Calculated properties

crystal, space group, case, method, density of states within about 0.4 eV of the Fermi level [states/eV per atom]
Pd2TiSc, "P4/mmm, no. 123", "Vac_{Sc}[0], 32-site supercell", HISS, 0.563
CuPd5Se8, "I-4m2, no. 119", "C_{i}[0], 28-site supercell", HSE06, 0.327
Pt2B, "P6_3/mmc, no. 194", "Ag_{Pt}, 1 out of 16", vdW-DF-cx, 0.465
CaNiGa4, Pmma, "Pt substituting for Ni, 1 in 4", HISS, 0.231